| Compound | Space group | Case | Method | Remark | Surface energy [J m-2] |
|---|---|---|---|---|---|
| Y4AuCu2Zn(10-10) surface | #166 | film thickness 5.7 Å | r²SCAN+SOC | doubtful: it includes the strain energy of another functional's geometry | 1.2 |
| Sc3ZrPd2(101) surface | #123 | film thickness 12.6 Å | r2SCAN | - | 1.6 |
| Pd2Al(001) surface | #139 | film thickness 14.8 Å | r²SCAN+rVV10 | - | 1.8 |
| Tl2PdHgCl6(100) surface | #12 | film thickness 10.3 Å | HSE06 | - | 0.1 |
| Ta10Ge7(11-20) surface | #162 | film thickness 7.7 Å | PBEsol | - | 2.3 |
| Ta4GeSi(101) surface | #124 | film thickness 7.9 Å | r²SCAN+SOC | doubtful: it includes the strain energy of another functional's geometry | 2.5 |
| Ba2SnGe(010) surface | #38 | film thickness 5.2 Å | LDA | - | 0.8 |
| CrFe5Ni6(100) surface | #12 | film thickness 18.2 Å | BEEF-vdW | doubtful: it includes the strain energy of another functional's geometry | 2.1 |
| BaAg2GeS4(100) surface | #23 | film thickness 10.0 Å | HSE06 | doubtful: a label or description may not fit the structure that was computed | 0.3 |
| Y3GeTe2(100) surface | #71 | film thickness 8.4 Å | r2SCAN | - | 1.1 |
| YbRu2Ge2(100) surface | #139 | film thickness 6.3 Å | HSE06 | doubtful: it includes the strain energy of another functional's geometry | 1.9 |
| Ta3Pd(100) surface | #65 | film thickness 3.4 Å | PBEsol | - | 2.8 |
| La4As2TeS(110) surface | #74 | film thickness 12.2 Å | PBEsol | - | 0.6 |
| Ca5PdAg4(110) surface | #123 | film thickness 5.1 Å | PBEsol | - | 0.6 |
| Pb2SSe | I41/amd | (101) surface, 10.7 Å film | HSEsol | doubtful: it includes the strain energy of another functional's geometry | 0.3 |
| In2SnTeO8 | Cmmm | (010) surface, 7.0 Å film | r2SCAN | - | 0.6 |